Calculated properties

With LDA, we obtain for Ni₂SeTe (space group P4mm) an energy of formation of -0.24 eV per atom.

With WC, we obtain for Sn₂ZrGeO₈ (space group Pm) (remark: doubtful: it includes the strain energy of another functional's geometry) an energy of formation of -2.14 eV per atom.